{"compound": "diamond-cubic Ge", "space_group": "Fd-3m", "system": "vacancy of Ge next to a vacancy of Ge, at the measured lattice, charge -1, spin 1/2, about Cs symmetry, nucleus: Ge with 4 Ge at 2.45 to 2.50 Å, 2.5 Å from the atom with the most spin, mean of 2 alike, the lower in isotropic coupling's size of 2 such", "method": "r²SCAN on HSE06 geometries", "remark": "this charge is never the stable one; may be spin-contaminated", "net spin on the atom (in its Voronoi cell) [electrons]": 0.021}
{"compound": "α-quartz SiO2", "space_group": "P3221", "system": "Cu_i, net spin 0 μB at charge +1 and 1 μB at charge 0", "method": "hybrid DFT (HSE06)", "remark": "one charge is never the lowest (negative U); one vibration describes it poorly; such values missed their lab check", "Huang Rhys factor (charge +1, from the geometry of charge 0)": 130, "effective phonon energy (charge +1, along the +1/0 configuration coordinate) [meV]": 19, "effective phonon energy (charge 0, along the +1/0 configuration coordinate) [meV]": 17, "emission width at 0 K (hole capture at charge 0) [eV]": 0.63}